DFT results

Crystal  Space group  Functional  Minimum matching area on Fe(001) within 2% lattice mismatch [Å²]  Strain ε at the optimal simple lattice match with Fe(001) [%]
CrO  No. 123  DFT (r2SCAN)  115  3.1